DFT results

1. α-cristobalite SiO2(101) terminated by 4.9 non-geminal single silanol groups per nm², reaction Al-O-H* + HfCl4 → Al-O-HfCl3* + HCl (next cycle's ligand exchange; following O-H* + AlMe3 → O-AlMe2* + CH4 and then O-AlMe2* + H2O → O-AlMe(OH)* + CH4 and then O-AlMe(OH)* + H2O → O-Al(OH)2* + CH4; the grafted Al is bonded to one O and one OH of the surface), 1.63 nm² cell: transition-state theory on rev-vdW-DF2//r2SCAN+rVV10 (remark: r2SCAN+rVV10 missed its lab check on barriers; the products lie above the transition state) lg(k/s⁻¹), adsorbed state → TS, at 100 °C 0.9, lg(k/s⁻¹), adsorbed state → TS, at 200 °C 3.5, lg(k/s⁻¹), adsorbed state → TS, at 300 °C 5.3, lg(k/s⁻¹), adsorbed state → TS, at 400 °C 6.5
2. Si(111):H (1 H per top Si), etch step (*Si)GeHCl2 → *SiH + GeCl2(g) (GeCl2 leaving), 1.15 nm² cell: transition-state theory on rev-vdW-DF2//r2SCAN+rVV10 (remark: r2SCAN+rVV10 missed its lab check on barriers) barrier-crossing rate constant at 25 °C, expressed as log10(k/s⁻¹) -10.9, barrier-crossing rate constant at 250 °C, expressed as log10(k/s⁻¹) -0.7, barrier-crossing rate constant at 600 °C, expressed as log10(k/s⁻¹) 4.7
3. otherwise clean Si0.5Ge0.5(001) in its 2×1 reconstruction, reaction H* + H* → H2(g) (recombinative desorption) at neighbouring atoms of two dimers in one row (Si-H and Si-H), 2.46 nm² cell: transition-state theory on HSE06-D3(BJ)//r2SCAN+rVV10 (remark: r2SCAN+rVV10 missed its lab check on barriers; one random arrangement of the alloy) log10[k(400 °C)/s⁻¹] -0.8, log10[k(600 °C)/s⁻¹] 2.5, log10[k(800 °C)/s⁻¹] 4.5, log10[k(1000 °C)/s⁻¹] 5.9